Simulation summary

monoclinic Ga2O3, Li_Ga-Ca_Ga, charge -2, spin 1/2, on the Ga site with 4 O at a mean 1.84 Å and the Ga site with 6 O at a mean 2.00 Å, about C1 symmetry, nucleus: Ca with 6 O at 2.15 to 2.36 Å, part of the defect, 2.28 Å from the atom with the most spin by DD-PBE0 on HSE06 geometries -> ⁴³Ca quadrupolar coupling constant CQ -3.59 MHz, integrated spin magnetization in the atom's Voronoi volume -0.002 electrons
m-HfO2, N_O-Ca_Hf, charge -2, spin 1/2, on the O site with 4 Hf at a mean 2.20 Å, about C1 symmetry, nucleus: Ca with 6 O at 2.18 to 2.36 Å and 1 N at 2.48 Å, part of the defect, 2.48 Å from the atom with the most spin by PBEsol on HSE06 geometries -> ⁴³Ca quadrupolar coupling constant CQ 1.58 MHz, integrated spin magnetization in the atom's Voronoi volume 0.025 electrons
corundum (Al2O3), F_O-Ca_Al, charge -1, spin 1/2, about C1 symmetry, nucleus: Ca with 5 O at 2.08 to 2.36 Å and 1 F at 2.09 Å, part of the defect, 3.23 Å from the atom with the most spin by HSE (remark: this charge is never the stable one) -> ⁴³Ca quadrupolar coupling constant CQ -5.54 MHz, electric field gradient asymmetry parameter 0.67, integrated spin magnetization in the atom's Voronoi volume 0.117 electrons, s-projected spin magnetization within the atom's PAW sphere 0.024 electrons, local p-channel spin population (PAW-sphere projection) 0.006 electrons, d-orbital spin population in the atom's PAW sphere 0.046 electrons
wurtzite AlN (P6_3mc), Ga_Al-Ca_Al, charge 0, spin 1/2, about C1 symmetry, nucleus: Ca with 5 N at 2.18 to 2.92 Å, part of the defect, 2.22 Å from the atom with the most spin by PBEsol on HSE06 geometries -> ⁴³Ca quadrupolar coupling constant CQ -3.59 MHz, integrated spin magnetization in the atom's Voronoi volume 0.047 electrons